Simulation summary

- SnO2(110) (rutile), originally bare, carrying 9.3 adsorbed H per nm², reaction H(g) → H(surface), 1.29 nm² cell: r²SCAN+rVV10 (remark: not checked against measurements; a rebuilt layer, which a real surface needn't reach; sensitive to the slab's thickness) mean energy change of the reaction on going from zero to this coverage -2.89 eV
- diamond-cubic Ge (space group Fd-3m), Ta on Ge's site: DD-RSH-CAM (remark: an unsure finite-size correction; unreliable, as a larger cell changes the relaxation energy greatly; this method missed its lab check on levels) Franck–Condon relaxation energy on electron trapping by the 0 charge state 0.09 eV, avg. phonon energy (e⁻ capture at q = 0) 22 meV
- Be-substituted wurtzite CaO (4 Be replacing Ca, 16 formula units), one quasi-random cell, stress-free, space group P1: r²SCAN+rVV10 (remark: not checked against measurements; the wurtzite cell is probably only metastable; the wurtzite cell's phonons weren't tested) smallest unit-cell parameter 3.367 Å, middle lattice parameter 3.639 Å, lattice constant along the longest crystallographic axis 4.545 Å, unit-cell volume per formula unit (V/Z) 26.49 Å³, max. displacement from ideal site 1.33 Å
- Nb_6 cluster on α-cristobalite SiO2(101) with 4.9 single silanols per nm², lowest form found, unreacted with the surface: PBEsol (remark: the same calculation in r2SCAN+rVV10 missed its lab check; may include a change of the surface itself; rests on an intact structure that is metastable against reacting with the surface) energy cost of splitting off one atom as an isolated adatom 5.06 eV
- near-interface V_O plus F for SiO2 on Si(001) (interface model 2), 0.8 Å into the Si from interface 1: TASK (remark: one site in one model; a metastable level in HSE06; the passivant doesn't stay bonded at the defect; the same calculation in HSE06 missed its lab check) defect level (+1/0) above E_V of silicon 0.46 eV, defect level (0/-1) above E_V of silicon 0.34 eV
- bare β-Ga2O3(010), ordered monolayer of the sulfonic acid C6H6O3S (R-SO3H → RSO3* + H*, R = phenyl, H* on a surface anion), 2.91 molecules per nm², 2 per cell: rev-vdW-DF2 average number of molecule–surface bonds 1.5 per molecule, average O–Ga bond length (molecule–surface) 1.94 Å
- wurtzite ZnO, S-Ag pair (SO–AgZn), charge 0, spin 1/2, about C3v symmetry, nucleus: Zn with 4 O at 1.97 to 2.02 Å, 4.69 Å from the atom with the most spin: DD-PBE0 on HSE06 geometries ⁶⁷Zn electric quadrupole coupling e²qQ/h 6.75 MHz, Voronoi spin population of the atom 0.004 electrons
- Al(CH3CH(CH2)CH3)Cp adsorbed on Al-terminated D023-ZrAl3(110): RPBE//rev-vdW-DF2 (remark: the same calculation in rev-vdW-DF2 missed its lab check; some starts fell apart, so it may be short-lived) formation energy E_f with respect to solid aluminum and gaseous CH4 and H2 9.53 eV
- HF/hydroxylated m-ZrO2(001), θ(HF) = 3.7 nm⁻², bridging OH before adsorption 7.5 nm⁻², 1.07 nm² cell: r²SCAN+rVV10 mean net atomic charge (Bader) before modification, surface Zr that gains 1 added F neighbours 2.65 e, average Bader charge on surface Zr atoms with 1 added F, after surface modification 2.73 e, average backbond length to O before the modification for surface Zr bound to 1 of the added F (intact backbonds only) 2.110 Å, avg. Zr-O back bond length, modified surface, intact bonds, surface Zr with 1 added F 2.171 Å
- gas-phase dissociative ionization e⁻ + NiCl2(tmeda) → NiCl2 + tmeda⁺ + 2 e⁻, tmeda: tetramethylethylenediamine: B2GP-PLYP-D3(BJ)//ωB97X-D3(BJ) (remark: not checked against measurements) reaction threshold energy from thermochemistry at 0 K 9.52 eV
- gaseous W(OH)3Br2: ωB97M-V//ωB97X-D3(BJ) ground-state spin multiplicity (2S+1) 2
- gaseous In(NEtMe)3, name: tris(ethylmethylamido)indium: binary-encounter-Bethe (BEB) theory on Hartree-Fock orbitals with an ωB97M-V threshold (remark: this method missed its lab check) maximum total electron-impact ionization cross section 34.8 Å²
- uncovered Au(111) surface, reaction MoO2Cl2 → MoO2Cl* + Cl* (dissociative adsorption), 1.16 nm² cell: RPBE//r²SCAN+rVV10 (remark: r2SCAN+rVV10 missed its lab check on barriers; a higher saddle may lie on the way; the saddle covers only a later part of the step; the saddle covers only part of the step) activation energy of the reverse reaction 0.07 eV
- amorphous InGaZnO_x (In/Ga/Zn molar ratio 1/1/2), metal with a share of the trapped electrons at an O vacancy (charge 0): r²SCAN (remark: such values missed their lab check; a learned potential made the glass; some sites may ionize in a larger cell; some sites include a lasting rearrangement of the glass) ⁶⁷Zn nuclear quadrupole coupling constant C_Q (mean absolute value, 10 sites with Zn in that position) 19.0 MHz, minimum magnitude of the ⁶⁷Zn quadrupolar coupling constant C_Q over 10 sites where that atom is Zn 8.9 MHz, maximum absolute nuclear quadrupole coupling constant C_Q of zinc-67 among 10 sites where that atom is zinc 39.1 MHz, SD (1σ) of abs(C_Q) for ⁶⁷Zn over 10 Zn sites 10.5 MHz
- amorphous InGaZnO4, H on metal at an O vacancy holding one H (charge -1; with two electrons trapped on metals): HSE06 on r²SCAN geometries (remark: such values missed their lab check, which had only other elements; a learned potential made the glass; most sites may ionize in a larger cell; some sites aren't minima in HSE06; some sites include a lasting rearrangement of the glass; most sites are probably less stable than at charge +1) ⟨abs(C_Q)⟩ of ²H over 9 sites bonded to 2 In 0.064 MHz, magnitude of the ²H quadrupole coupling constant C_Q (e²qQ/h), mean of 7 sites bonded to 1 In and 1 Ga 0.075 MHz, magnitude of the ²H quadrupole coupling constant C_Q (e²qQ/h), mean of 13 sites bonded to 1 In and 1 Zn 0.059 MHz, ⟨abs(C_Q)⟩ of ²H over 7 sites bonded to 2 Zn 0.070 MHz
- bare Si(100), with buckled dimers (p(2×2)), N atom (in C2H6N; bonded to 2 C, and to Si of the surface) of the adsorbed product of the step HfCp(NMe2)3 → Hf(C5H5)(NMe2)2* + NMe2*, coverage 0.85 per nm²: HSE06 ΔSCF on r²SCAN+rVV10 geometries (remark: not checked against measurements; the product may have lower forms) N 1s CLS referenced to N bonded to 2 C and Hf in free CpHf(NMe2)3, average of 3 like atoms 0.24 eV
- gaseous IrOF, name: fluorooxoiridium: B2GP-PLYP-D3(BJ)//ωB97X-D3(BJ) (remark: not checked against measurements; this method's vertical and adiabatic electronic energies are in an impossible order, so at least one is poor) vertical ionization energy 10.62 eV
- a-HfO2-coated a-SiO2, Si atom (bonded to 3 O at 1.67 to 1.71 Å; 2.2 Å from the defect's centre; 0.9 Å into the amorphous SiO2 from the interface) at an O vacancy with added 2 H (charge -2; 1.1 Å into the amorphous HfO2 from the interface) in a stack: PBEsol ΔSCF on HSE06 geometries (remark: atoms' shifts narrowly missed their lab check; one small model of the interface; the frozen core made Si's shifts 12% too large in test molecules) defect-induced shift in the Si 2p binding energy of the same atom -1.77 eV, Si 2p initial-state shift referenced to the same atom without the defect -1.21 eV, final-state contribution to the Si 2p core-level shift relative to the same atom without the defect -0.56 eV
- gaseous MoCl4(thf)2, name: tetrachlorobis(tetrahydrofuran)molybdenum: B2GP-PLYP-D3(BJ)//ωB97X-D3(BJ) (remark: not checked against measurements) vertical ionization energy 7.25 eV, adiabatic ionization energy (AIE) 7.15 eV, vertical electron affinity 2.26 eV, adiabatic EA 2.69 eV, VDE (anion) 2.97 eV
- TiB2 (space group P6/mmm), Cr migration by the vacancy mechanism, on Ti's site, paired with a vacancy of Ti: r²SCAN Bader atomic charge of chromium in the transition-state configuration 0.90 e, magnetic moment of Cr at the transition state 1.02 μ_B, defect relaxation volume in the saddle-point configuration 1.5 Å³, closest Cr-B contact in the saddle-point configuration 2.27 Å, closest Cr-Ti contact in the saddle-point configuration 2.45 Å
- wurtzite GaN (space group P63mc), Fe on Ga's site next to Mg on Ga's site, charge -1, spin 5/2, about Cs symmetry, nucleus: N with 2 Ga at 1.91 Å, 1 Fe at 1.92 Å and 1 Mg at 2.04 Å, 1.92 Å from the atom with the most spin: DD-PBE0 on HSE06 geometries isotropic ¹⁴N hfcc 5.03 MHz, ¹⁴N dipolar HFCC A_dip (A∥ = A_iso + 2A_dip) 0.83 MHz, quadrupolar coupling constant C_Q for nitrogen-14 -1.42 MHz, Voronoi spin population of the atom 0.223 electrons
- orthorhombic PdSi (space group Pnma), MnP-type structure, axes b < a < c, in shear on (101) along [010], other stresses relaxed: r²SCAN normal strain ε_n across the shear plane at γ = 1.4% 0.0 %, normal strain ε_n across the shear plane at γ = 3.5% 0.1 %, normal strain ε_n across the shear plane at γ = 7% 0.2 %, normal strain ε_n across the shear plane at γ = 10.5% 0.5 %, normal strain ε_n across the shear plane at γ = 12.2% 1.1 %, normal strain ε_n across the shear plane at γ = 14% 1.9 %
- uncovered (110) surface of GeO2 with the rutile structure, ordered monolayer of the phosphonic acid C8H19O3P (R-PO(OH)2 → RPO3H* + H*, R = octyl, H* on a surface anion), 2.8 molecules per nm², 1 per cell: rev-vdW-DF2 (remark: this kind of calculation missed its lab check; sensitive to the slab's thickness; such tilts were far too large) polar angle of the tail axis measured from the substrate normal 60 degrees
- polar orthorhombic Hf0.5Zr0.5O2(001) thin film (space group Pca2_1) with silicon-terminated CoSi2(001) top and bottom electrodes shorted together, 8 cation planes thick, ordered alloy, fluorite-type CoSi2 strained to fit the film, abrupt single-domain model, polarization counted from cubic fluorite, with 1/2 O added and 1/2 H added for each outermost cation at its top interface, polarized away from the top interface, at the interface that the polarization points away from: r²SCAN+rVV10 (remark: not checked against measurements; the electrode is strained by up to 5.1%; an electrode reconstructed) N_contacts/A for Hf(film)–Si(electrode) 3.8 per nm², shortest Hf(film)–Si(electrode) distance 3.39 Å, avg. contact length, film Hf to electrode Si 3.39 Å
- reaction Ni(CH2CHCH2)2* → Ni(CH2CHCH2)* + CH2CHCH2* on Ni-terminated δ-Ni2Si(100) (axes b < a < c) precovered with 5.7 Cl per nm², 1.05 nm² cell: harmonic transition-state theory on rev-vdW-DF2 (remark: this method missed its lab check on clean surfaces' barriers; the saddle has no imaginary mode on a rigid slab; close to its periodic image, so may depend on the cell's size; may be too fast, as any rise to the separated fragments isn't counted) log10 of the rate constant of the forward reaction in s⁻¹ at 200 °C 7.5, log10 of the rate constant of the forward reaction in s⁻¹ at 300 °C 8.4, log10 of the rate constant of the forward reaction in s⁻¹ at 400 °C 9.1, log10 of the reactive sticking probability at 300 °C, assuming no blocking by the layer 0.0
- BPSG oxide with atomic ratios B/Si = 3/14 and P/Si = 2/14 (simulation cell Si28B6P4O75), reaction P=O + H2 → P(H)-OH of one molecule with one P=O bond, at one 1.46 Å bond picked for a low transition state, with the attacked P bonded to O at 1.46, O at 1.56, O at 1.57 and O at 1.58 Å, and the double bond's O to 1 P: rev-vdW-DF2 on r²SCAN+rVV10 geometries (remark: not checked against measurements; the glass is a bond-switching model) energy of the pre-reaction complex relative to the gas-phase molecule and the bare glass 0.28 eV
- aqueous-phase Si–N bond breaking by HF in silicon nitride modeled by the SiF3-NHSiH3 cluster, 4 further explicit waters, etchant at 1 mol/L, associative path: ωB97M-V/SMD//B3LYP-D4 (remark: this method missed its lab check) ΔE_elec of the adduct intermediate Int3 vs. separated reactants -133.3 kJ mol⁻¹, electronic energy of the fourth transition state relative to the separated reactants (Si-N breaks and H transfer) -76.6 kJ/mol, electronic energy of the post-reaction complex with respect to the separated reactants -130.3 kJ mol⁻¹
- polar orthorhombic (Pca21) Hf0.5Zr0.5O2 with Sn on 6.25% of the cation sites, (111) film at -2% biaxial strain, one quasi-random Hf15Zr15Sn2O64 cell, single domain, axis 1 the long one and 3 along the polarization as counted from fluorite: PBEsol (remark: not checked against measurements) second-order elastic constant C44 89 GPa, second-order elastic constant C55 94 GPa, second-order elastic constant C66 134 GPa
- the reaction Mo(CH2CHCH2)Cp(CO)2* + O* → Mo(cyclo[CCHCHCHCH])(CH2CHCH2)(CO)2* + OH* on Mo(111): harmonic transition-state theory on RPBE//rev-vdW-DF2 log10(k_f/s⁻¹) at 200 °C, per site at unit coverages 7.2, log10(k_f/s⁻¹) at 300 °C, per site at unit coverages 8.2, log10(k_f/s⁻¹) at 400 °C, per site at unit coverages 8.9, log10(k_rev/s⁻¹) at 300 °C, per site at unit coverages 8.7
- gallium interstitial near the heterointerface of an amorphous HfO2 film on amorphous InGaZn4O7, 6.8 Å into the amorphous InGaZn4O7 from interface 1, bonded to 5 O at charge +3, Fermi level at the VBM of amorphous InGaZn4O7, against α-Ga: HISS (remark: one site in one model; includes a wider rearrangement of the stack; the defect moves or rebonds away from this site; not converged with the cell's size; a hybrid's energy for a metal is a doubtful reference; not checked against measurements) E^f (q = +3) -9.65 eV
- amorphous InGaZnO_x (In/Ga/Zn molar ratio 3/2/1), O atom (bonded to 3 In at 2.10 to 2.22 Å), defect-free, quenched sample 8: HSE06 on r²SCAN geometries (remark: such values missed their lab check; a learned potential made the glass) C_Q (e²qQ/h) of ¹⁷O -4.87 MHz
- As2Se3 in non-crystalline form, one H2O molecule: r²SCAN+rVV10 (remark: not checked against measurements; a learned potential made the glass; in some cells one of the path's saddles is unconfirmed, so the barrier may be too low, or a lower path may be missing) 5-cell median of the bottleneck energy on the easiest permeation path through the glass, relative to the permeant in vacuum 0.25 eV, permeation barrier height ΔE‡ + ΔZPE (highest point of the easiest path through the glass minus the free gas, median of 5 cells) 0.32 eV, median diffusion activation energy E_D (5 cells, maximum along the most favourable pathway through the glass, measured from the most stable site) 0.84 eV, zero-point-corrected migration barrier (maximum along the most favorable pathway through the glass, referenced to the deepest site, median of 5 simulation cells) 0.83 eV